Within r2SCAN+rVV10, K2Se3U (C2/m, no. 12) is found to have a site-projected magnetic moment of U of 2.06 μ_B.